Computed values

La3Ga2Al4 (C2/m) by r2SCAN → ρλ along the worst axis 27.5 ×10⁻¹⁶ Ω m²
Ag1 Y2 (Pnma, No. 62) by r2SCAN → ρλ along the worst axis 38.8 ×10⁻¹⁶ Ω m²
Ge3 Ir4 La2 Sb1 (P-4m2, No. 115) by r2SCAN → ρλ along the worst axis 120 ×10⁻¹⁶ Ω m²
Ir2 Rh1 Sn4 (R-3m, No. 166) by r2SCAN → ρλ along the worst axis 47.9 ×10⁻¹⁶ Ω m²
Nb2W5 (R-3m) by r2SCAN → ρλ along the worst axis 10.4 ×10⁻¹⁶ Ω m²
Rh4Cu3 (I4/mmm) by r2SCAN → ρλ along the worst axis 10.5 ×10⁻¹⁶ Ω m², spin polarization of the current -1 %
Ag4 Ba2 Ge3 Sn1 (P-4m2, No. 115) by r2SCAN → ρλ along the worst axis 25.0 ×10⁻¹⁶ Ω m²
Ir2 Ni4 Sr3 (C2/m, No. 12) by r2SCAN → ρλ along the worst axis 192 ×10⁻¹⁶ Ω m²
Ir3 Mg2 Pt1 Si4 (P-4m2, No. 115) by r2SCAN → ρλ along the worst axis 32.2 ×10⁻¹⁶ Ω m²
Ca1 Cu3 Pt2 (P6/mmm, No. 191) by r2SCAN → ρλ along the worst axis 14.0 ×10⁻¹⁶ Ω m²
BaCoZnP (P4/nmm) by r²SCAN+rVV10 → ρλ along the worst axis 54.3 ×10⁻¹⁶ Ω m², spin polarization of the current 10 %
Pd4 Sn3 Sr2 Zn1 (P-4m2, No. 115) by r2SCAN → ρλ along the worst axis 27.2 ×10⁻¹⁶ Ω m²
Ga2 La1 Pt1 Si1 (I4mm, No. 107) by r2SCAN → ρλ along the worst axis 21.0 ×10⁻¹⁶ Ω m²
Ca1 Se1 Te1 Y1 (R3m, No. 160) by r²SCAN+rVV10 → ρλ along the worst axis 30.9 ×10⁻¹⁶ Ω m²
Sc6P2Te3S (C2/m) by r2SCAN → ρλ along the worst axis 51.9 ×10⁻¹⁶ Ω m²
Pt1 Sb3 Ti5 (P63/mcm, No. 193) by r2SCAN → ρλ along the worst axis 31.5 ×10⁻¹⁶ Ω m²
Y2MnSi (Amm2) by r2SCAN → ρλ along the worst axis 67.6 ×10⁻¹⁶ Ω m², spin polarization of the current -20 %
CaSi (calcium monosilicide) (Cmcm, No. 63) by r2SCAN → ρλ along the worst axis 70.4 ×10⁻¹⁶ Ω m²
Ni3Pt2Ga2 (C2/m) by r2SCAN → ρλ along the worst axis 15.6 ×10⁻¹⁶ Ω m², spin polarization of the current 48 %
Mn1 Pt5 Sn1 (P4/mmm, No. 123) by r2SCAN → ρλ along the worst axis 17.9 ×10⁻¹⁶ Ω m², spin polarization of the current 34 %
Ag1 Ge2 Sc1 (P4/mmm, No. 123) by r2SCAN → ρλ along the worst axis 11.6 ×10⁻¹⁶ Ω m²
Al6 Pd1 Sc2 (P-3m1, No. 164) by r2SCAN → ρλ along the worst axis 16.1 ×10⁻¹⁶ Ω m²
Ge3 Ir4 Ni1 Y2 (P-4m2, No. 115) by r2SCAN → ρλ along the worst axis 70.8 ×10⁻¹⁶ Ω m², spin polarization of the current 25 %
Ba2 Cu1 Mg1 Zn2 (Ibam, No. 72) by r2SCAN → ρλ along the worst axis 37.5 ×10⁻¹⁶ Ω m², spin polarization of the current -10 %